Computed values

cubic Au1 Ni3 [Pm-3m, cubic]; hybrid DFT (HSE06); formation energy from the elements: 0.1 eV/atom
rhombohedral As2 Ge1 S4 [R-3m, rhombohedral]; DFT (LDA); formation energy from the elements: -0.3 eV/atom
orthorhombic ordered Ba0.5Sr0.5Ni2 [Immm, orthorhombic]; DFT (r2SCAN); formation energy from the elements: 0.1 eV/atom
orthorhombic B4 V1 Zr1 [Immm, orthorhombic]; PET-OMat-S (machine-learned potential); formation energy from the elements: -0.8 eV/atom
PdCu5 [P-62m]; DFT (r2SCAN); formation energy from the elements: 0.0 eV/atom
orthorhombic Hg3 S1 Te2 [Imm2, orthorhombic]; hybrid DFT (HSE06); formation energy from the elements: -0.3 eV/atom
Ba2CaMoO6 [C2/m]; optB86b-vdW (remark: doubtful: it includes the strain energy of another functional's geometry); formation energy from the elements: -3.0 eV/atom
trigonal Cd1 Cl6 Ir1 Rb1 [P312, trigonal]; DFT (PBEsol); formation energy from the elements: -1.1 eV/atom
orthorhombic Co5 Gd2 Ir1 Pt4 [Immm, orthorhombic]; DFT (PBEsol); formation energy from the elements: -0.3 eV/atom
monoclinic Bi1 In1 Na2 S4 [P2/m, monoclinic]; DFT (r2SCAN); formation energy from the elements: -1.0 eV/atom
cubic B1 Be1 Zn1 [F-43m, cubic]; vdW-DF2; formation energy from the elements: 0.4 eV/atom
tetragonal C3 N1 Ti4 V4 [I4mm, tetragonal]; DFT (LDA) (remark: doubtful: it includes the strain energy of another functional's geometry); formation energy from the elements: -0.8 eV/atom